First-principles data

crystal & system & theory & remark & enthalpy at 298 K relative to the separated reactants [kJ/mol] \\
\hline
reactant complex of the gas-phase abstraction TaH3Cp2 + CH3 → TaH2Cp2 + CH4 & 2S+1 = 2 & PW6B95-D3(BJ)//ωB97X-D3(BJ) & not checked against measurements; strong spin-orbit coupling is left out & -7.5 \\
intermediate of the gas-phase ligand exchange Mo(CH2CHCH2)Cp(CO)2 + Al(CH3)3 → Mo(CH3)Cp(CO)2 + Al(CH2CHCH2)(CH3)2 & spin singlet, original and newly formed bonds coexisting & r²SCAN-D4//ωB97X-D3(BJ) & not checked against measurements & 68.2 \\
initial complex formed between Ta(CH$_3$)$_3$Cl$_2$ and CH$_3$SH in the gas phase before protolytic cleavage to Ta(CH$_3$S)(CH$_3$)$_3$Cl and HCl & 2S+1 = 1 & ωB97M-V//ωB97X-D3(BJ) & not checked against measurements & -25.0 \\
the reactant complex of the gas-phase ligand exchange ZnCl2 + SiH(CH3)3 → ZnHCl + SiCl(CH3)3 & singlet & PW6B95-D3(BJ)//ωB97X-D3(BJ) & not checked against measurements & -34.6 \\
reactant complex of the gas-phase oxidative addition Rh(acac) + Cl2 → Rh(acac)Cl2 & triplet; acac: acetylacetonate & PBE0-D3(BJ)//ωB97X-D3(BJ) & not checked against measurements; a ground state's spin is unsure & -83.3 \\
the reactant complex of the gas-phase protolysis RhF6 + CH3CH2OH → Rh(CH3CH2O)F5 + HF & quartet & PBE0-D3(BJ)//ωB97X-D3(BJ) & not checked against measurements & -136.6 \\
intermediate of the gas-phase reaction Ru(C2H5)Cp(CO)2 + Si(OH)(OSiH3)3 → Ru(C2H5)(OH)(CO)2 + Si(OSiH3)3(cyclo[CHCHCHCHCH]) & singlet, with both the old and the new bonds; second reactant: a molecular model of a lone silanol; surface modeled: silica & ωB97M-V//ωB97X-D3(BJ) & not checked against measurements & 123.8 \\
the reactant complex of the gas-phase protolysis Ni(acac)2 + HCOOH → Ni(HCOO)(acac) + Hacac & triplet; Hacac: acetylacetone (enol), acac: acetylacetonate & r²SCAN-D4//ωB97X-D3(BJ) (ωB97X-V for some structures) & not checked against measurements; a ground state's spin is unsure & -84.6 \\
the reactant complex of the gas-phase protolysis Zr(NH2)2F2 + NH3 → Zr(NH2)3F + HF & singlet & PW6B95-D3(BJ)//ωB97X-D3(BJ) & not checked against measurements & -67.6 \\
reactant complex of the gas-phase reaction Si(CH3)3(NHSi(CH3)3) + Si(NH2)(OSiH3)3 → Si(CH3)3(NH2) + Si(CH3)3(NHSi(OSiH3)3) & singlet; second reactant: a molecular model of an amino group on oxide; surface modeled: silicon oxynitride & PBE0-D3(BJ)//ωB97X-D3(BJ) & not checked against measurements & -35.9 \\
ligand-transfer intermediate in the gas-phase reaction W(CH$_3$)Cl$_4$ + Al(CH$_3$)$_3$ → W(CH$_3$)$_2$Cl$_3$ + Al(CH$_3$)$_2$Cl & doublet intermediate bearing both the old and the new bond & r²SCAN-D4//ωB97X-D3(BJ) & not checked against measurements; strong spin-orbit coupling is left out & -77.5 \\
pre-reaction adduct in the vapor-phase ligand substitution RuF5 + SiH3N(CH3)2 → Ru(N(CH3)2)F4 + SiH3F & spin quartet & PBE0-D3(BJ)//ωB97X-D3(BJ) & not checked against measurements & -212.8 \\
prereaction complex for the ligand exchange NbI$_5$(g) + Al(C$_2$H$_5$)$_3$(g) → Nb(C$_2$H$_5$)I$_4$(g) + Al(C$_2$H$_5$)$_2$I(g) & 2S+1 = 1 & PW6B95-D3(BJ)//ωB97X-D3(BJ) & not checked against measurements & -55.0 \\
RhH(PF$_3$)$_4$···CH$_3$ pre-reaction complex for gas-phase abstraction leading to Rh(PF$_3$)$_4$ + CH$_4$ & 2S+1 = 2 & r²SCAN-D4//ωB97X-D3(BJ) & not checked against measurements & -8.1 \\
WCl$_5$···GeH$_3$ pre-reaction complex for gas-phase abstraction leading to WCl$_4$ + GeH$_3$Cl & spin triplet & PW6B95-D3(BJ)//ωB97X-D3(BJ) & not checked against measurements; strong spin-orbit coupling is left out & -25.6 \\
prereaction complex for the ligand exchange NbH$_2$Cl$_3$(g) + SiH$_4$(g) → NbH$_3$Cl$_2$(g) + SiH$_3$Cl(g) & 2S+1 = 1 & r²SCAN-D4//ωB97X-D3(BJ) & not checked against measurements & -9.2 \\
Ta(CH$_3$O)$_5$···OH pre-reaction complex for gas-phase abstraction leading to Ta(CH$_3$O)$_4$(HCHO) + H$_2$O & 2S+1 = 2 & PBE0-D3(BJ)//ωB97X-D3(BJ) & not checked against measurements & -100.3 \\
initial complex formed between Ta(CH$_3$O)$_2$(OH)$_3$ and H$_2$O in the gas phase before protolytic cleavage to Ta(CH$_3$O)(OH)$_4$ and CH$_3$OH & 2S+1 = 1 & ωB97M-V//ωB97X-D3(BJ) & not checked against measurements & -43.4 \\
an intermediate of the gas-phase ligand exchange Ti(N(CH3)2)2Cl2 + AlH3 → TiH(N(CH3)2)2Cl + AlH2Cl & singlet, with both the old and the new bonds & PBE0-D3(BJ)//ωB97X-D3(BJ) & not checked against measurements & -97.4 \\
pre-reaction complex of the gas-phase insertion SiH$_3$N(CH$_3$)$_2$ + SiHCl → CH$_3$N(CH$_3$)SiH$_2$SiH$_2$Cl & 2S+1 = 1 & r²SCAN-D4//ωB97X-D3(BJ) & not checked against measurements & -114.2 \\
the reactant complex of the gas-phase protolysis Ti(CH3)Cl3 + N2H4 → Ti(NH2NH)Cl3 + CH4 & singlet & ωB97M-V//ωB97X-D3(BJ) & not checked against measurements & -73.0 \\
the reactant complex of the gas-phase protolysis Pt(CH3)2(cod) + CH3CH2OH → Pt(CH3CH2O)(CH3)(cod) + CH4 & singlet; cod: 1,5-cyclooctadiene & r²SCAN-D4//ωB97X-D3(BJ) & not checked against measurements & -29.2 \\
reactant complex of the gas-phase protolysis Pt(CH3)2CpF + HF → Pt(CH3)CpF2 + CH4 & 2S+1 = 1 & r²SCAN-D4//ωB97X-D3(BJ) & not checked against measurements & -66.2 \\
prereaction complex for the ligand exchange ZrH$_2$Cl$_2$(g) + BH$_3$(g) → ZrH$_3$Cl(g) + BH$_2$Cl(g) & 2S+1 = 1 & PW6B95-D3(BJ)//ωB97X-D3(BJ) & not checked against measurements & -242.6 \\
product complex for the gas-phase ligand-exchange reaction W(CH$_3$)$_3$Br$_2$ + Al(CH$_3$)$_3$ → W(CH$_3$)$_4$Br + Al(CH$_3$)$_2$Br & 2S+1 = 2 & r²SCAN-D4//ωB97X-D3(BJ) & not checked against measurements; strong spin-orbit coupling is left out & -71.7 \\
complex formed by PtF$_6$ and SiH$_3$N(CH$_3$)$_2$ in the gas phase before they exchange ligands to produce Pt(N(CH$_3$)$_2$)F$_5$ and SiH$_3$F & spin triplet & PW6B95-D3(BJ)//ωB97X-D3(BJ) & not checked against measurements; strong spin-orbit coupling is left out & -264.8 \\
prereaction complex for the ligand exchange SiCl$_2$(CH$_3$)$_2$(g) + Al(CH$_3$)$_3$(g) → SiCl(CH$_3$)$_3$(g) + Al(CH$_3$)$_2$Cl(g) & 2S+1 = 1 & r²SCAN-D4//ωB97X-D3(BJ) & not checked against measurements & -29.9 \\
the reactant complex of the gas-phase insertion Co(tmeda)Cl2 + SiF2 → Co(SiClF2)(tmeda)Cl & quartet; tmeda: tetramethylethylenediamine & r²SCAN-D4//ωB97X-D3(BJ) & not checked against measurements & -65.3 \\
prereaction complex for the ligand exchange MoI$_4$(g) + BCl$_3$(g) → MoClI$_3$(g) + BCl$_2$I(g) & spin triplet & PBE0-D3(BJ)//ωB97X-D3(BJ) & not checked against measurements & -13.6 \\
prereaction complex for the ligand exchange TiHBr$_3$(g) + BH$_3$(g) → TiH$_2$Br$_2$(g) + BH$_2$Br(g) & 2S+1 = 1 & PBE0-D3(BJ)//ωB97X-D3(BJ) & not checked against measurements & -208.7 \\
the reactant complex of the gas-phase protolysis AlF3 + CH3CH2OH → Al(CH3CH2O)F2 + HF & singlet & PW6B95-D3(BJ)//ωB97X-D3(BJ) & not checked against measurements & -147.4 \\
gas-phase complex formed between Ti(CH$_3$)Cl$_3$ and CH$_3$CH(CH$_3$)OH before protolysis releases CH$_4$ and leaves Ti(CH$_3$CH(CH$_3$)O)Cl$_3$ & 2S+1 = 1 & PW6B95-D3(BJ)//ωB97X-D3(BJ) & not checked against measurements & -50.3 \\